BaCoCuP2 (space group I-4m2) | r²SCAN | ΔHf: -0.68 eV atom⁻¹
PdPtBr₆ (space group R3̄, rhombohedral) | r²SCAN+rVV10+SOC | ΔHf: -0.50 eV atom⁻¹
ScAl2Ga2N5 (space group R3m) | PBEsol | ΔHf: -1.10 eV atom⁻¹
Ag₆In (space group C2/m, monoclinic) | rev-vdW-DF2 (remark: doubtful: it includes the strain energy of another functional's geometry) | ΔHf: -0.03 eV atom⁻¹
PtPd (space group P6̄m2, hexagonal) | r²SCAN | ΔHf: 0.01 eV atom⁻¹
BaIn2P2 (space group R-3m) | PBEsol | ΔHf: -0.60 eV atom⁻¹
CaCuSi₃ (space group I4mm, tetragonal) | N12 | ΔHf: -0.33 eV atom⁻¹
Ga3BNAs3 (space group Pmm2) | r²SCAN+SOC | ΔHf: -0.15 eV atom⁻¹
Sr3Mg2CoO6 (space group C2) | PBEsol | ΔHf: -2.33 eV atom⁻¹
KAgCdS2 (space group P2/c) | optB88-vdW | ΔHf: -0.89 eV atom⁻¹
CaScSe₂ (space group P4/mmm, tetragonal) | LDA | ΔHf: -1.85 eV atom⁻¹
MgCdZnMoO6 (space group R3) | PBEsol | ΔHf: -1.84 eV atom⁻¹
MnCo₂AgN (space group P4/mmm, tetragonal) | LDA (remark: doubtful) | ΔHf: -0.12 eV atom⁻¹
CaRu₂GeP (space group I4mm, tetragonal) | MS-PBEl | ΔHf: -0.72 eV atom⁻¹
InGa₅N₆ (space group P3m1, trigonal) | r²SCAN | ΔHf: -0.51 eV atom⁻¹
MgGeP2O8 (space group C2/m) | LDA | ΔHf: -2.45 eV atom⁻¹
Sc2Pt3Zn (space group P-3m1) | rev-vdW-DF2 (remark: doubtful: it includes the strain energy of another functional's geometry) | ΔHf: -1.04 eV atom⁻¹
HfNi₅ (space group Cmmm, orthorhombic) | PBEsol | ΔHf: -0.30 eV atom⁻¹
V₂MoRu (space group P4/mmm, tetragonal) | r²SCAN | ΔHf: -0.31 eV atom⁻¹
CsK₃Au₂Bi₂ (space group Pm, monoclinic) | PBEsol | ΔHf: -0.39 eV atom⁻¹
Hf₂CN (space group P4/nmm, tetragonal) | HSE06 | ΔHf: -1.48 eV atom⁻¹
Cs3KH4 (space group Pm-3m) | r²SCAN | ΔHf: -0.24 eV atom⁻¹
SrCa3S4 (space group P4/mmm) | vdW-DF2 | ΔHf: -2.56 eV atom⁻¹
PdZnIn₄ (space group P4/mmm, tetragonal) | rSCAN (remark: doubtful: it includes the strain energy of another functional's geometry) | ΔHf: -0.25 eV atom⁻¹
InAg6Al (space group P-6m2) | PBEsol | ΔHf: -0.07 eV atom⁻¹
Y₃Ru₂In (space group P4/mmm, tetragonal) | PBEsol | ΔHf: -0.39 eV atom⁻¹
WPt2S2Se4 (space group P3m1) | revTPSS (remark: doubtful: it includes the strain energy of another functional's geometry) | ΔHf: -0.27 eV atom⁻¹
CuAgAl₁₀ (space group C2/m, monoclinic) | MACE-MPA-0 (machine-learned potential) | ΔHf: -0.02 eV atom⁻¹
Mg4ZnSe5 (space group I-4m2) | r²SCAN | ΔHf: -1.34 eV atom⁻¹
KLaTe₂ (space group R3̄m, rhombohedral) | PBEsol | ΔHf: -1.45 eV atom⁻¹
CuSeO3 (space group P21/m) | HSE06 (remark: doubtful: it includes the strain energy of another functional's geometry) | ΔHf: -0.37 eV atom⁻¹ [experimental value: CuSeO3 (orthorhombic, Pbca): formation enthalpy -431.5 kJ/mol (298 K)]
CeZrPd₂Sb₂ (space group P3̄m1, trigonal) | MACE-MPA-0 (machine-learned potential) (remark: not the ground state) | ΔHf: -0.87 eV atom⁻¹